Calculated properties

1. (111) CaF2-type nickel disilicide surface, 12.6 Å thick: LDA work function Φ 4.78 eV; vs measured: NiSi2 (Fm-3m): work function 5.03 eV
2. Cu2Sb-type MnAlGe (P4/nmm), (001) surface, 17.5 Å film: GGA-PBEsol work function Φ 4.62 eV
3. NbWS4, neutral V_S center (next to 2 Nb and 1 W) in a sheet, 36-atom supercell: r²SCAN (remark: doubtful) work function Φ 5.93 eV
4. (010) orthorhombic nickel germanide surface, 5.2 Å thick: r²SCAN work function Φ 4.57 eV
5. WGe2 (I4/mmm), (100) surface, 5.0 Å film: r²SCAN+rVV10 work function Φ 4.87 eV
6. ThTl3, (111) film, about 11 Å thick: r²SCAN+SOC work function Φ 3.74 eV
7. (100) ordered W0.5Mo0.5Si2 surface (No. 12), 15.6 Å thick: GGA-PBE work function Φ 4.46 eV
8. Mo, (001) film, about 8 Å thick: GGA-PBE work function Φ 3.96 eV